Formula & Symmetry & Method & Permittivity at 633 nm (ε1) & Permittivity at 633 nm (ε2) \\
\hline
V2Ir3Pt & Cmmm & DFT-r2SCAN & 1.4 & 45 \\
TiMoAs2 & P-3m1 & DFT-r2SCAN & -1.5 & 21 \\
Ru2NbAl & P4/mmm & DFT-r2SCAN & 21 & 29 \\
Zr3Zn2 & P4/mmm & DFT-r2SCAN & 4.2 & 25 \\
BaRh2Sn2 & I4/mmm & DFT-r2SCAN & 3.9 & 18 \\
Ta2FeCo3 & R-3m & DFT-r2SCAN & -0.86 & 29 \\
Y6Ni2Ir & Immm & DFT-r2SCAN & 0.45 & 22 \\
Y5GaSe5 & C2/m & r2SCAN+rVV10 & 5.5 & 4.5 \\
ordered CaIn0.5Ga3.5 & P-4m2 & DFT-r2SCAN & 2.1 & 32 \\
RbCr3F9 & P6/mmm & r2SCAN+U & 1.1 & 0.12 \\
Mg14CuZn & P-6m2 & DFT-r2SCAN & -35 & 13 \\
Ca2Mg3Ni2 & C2/m & DFT-r2SCAN & -7.9 & 13 \\